MgNiCr2O8 in C2/m by PBEsol -> average distance from Mg to its 6 nearest neighbors 2.088 Å, average distance from Ni to its 6 nearest neighbors 1.982 Å